Computed values

We ran HSE06 (partly with r2SCAN force constants) + T-matrix and Boltzmann transport on B on N's site in wurtzite AlN in P63mc (charge +4, B relaxed off the site, like an interstitial beside a vacancy, no free-carrier scattering, 1e20 defects/cm³, averaged over directions) (remark: the same calculation in r2SCAN missed its lab check on dopants that give free carriers; the defect's scattering is probably a little low) and found that its lattice thermal conductivity at 300 K (with only the defect's force-constant change) is 120 W/(m K). When a Si atom (in C3H9Si; bonded to 3 C, and to O of the surface) of the adsorbed product of the step O-H* + SiMe3Cl → O-SiMe3* + HCl on OH-terminated amorphous SiO2 (4.1 OH nm⁻²) (coverage 0.69 per nm²) is calculated with PBEsol ΔSCF on r2SCAN+rVV10 geometries (remark: its lab check passed, but had no case like this; one small patch, and a learned potential made the glass; the surface is metastable, as it has a lower form; the product may have lower forms), the core-level Si 2p3/2 binding energy (from the vacuum level of the adsorbate-free surface, calibrated to one measured line) is 106.53 eV and the core-level Si 2p3/2 binding-energy shift (relative to the substrate's own line) is -2.06 eV. We ran HSE06 on F on O's site next to a vacancy of O in rutile GeO2 in P42/mnm (in the lowest form on its migration path) (remark: the pair may not be bound; a rival form or path lies close; not checked against measurements) and found that its lowest principal value of the elastic dipole (positive if it expands the crystal) (charge +3, Fermi level at the valence band top) is -6.8 eV, its middle principal value of the elastic dipole (positive if it expands the crystal) (charge +3, Fermi level at the valence band top) is 11.5 eV and its highest principal value of the elastic dipole (positive if it expands the crystal) (charge +3, Fermi level at the valence band top) is 26.8 eV. We ran rev-vdW-DF2 on Si_Hf defect in a free-standing 1T-HfS2 monolayer (remark: not checked against measurements) and found that its formation energy when neutral (from diamond-structure Si and hcp Hf) is 3.94 eV.